Within HSE06 on r²SCAN geometries, an O atom (bonded to 2 In and 1 Ga; 2.62 Å from the defect) at an O vacancy holding one H (charge -1; as H on metal; the missing O was bonded to 1 In and 3 Ga; nearest metals Ga at 2.0 Å, Ga at 2.2 Å, Ga at 2.5 Å, In at 2.5 Å and In at 2.9 Å) in InGaZnO4 in the amorphous phase (remark: such values missed their lab check; a learned potential made the glass; metals trap two of the electrons, and in HSE06 such forms are almost never as stable as charge +1) is found to have a ¹⁷O quadrupole coupling constant (C_Q) of 6.19 MHz.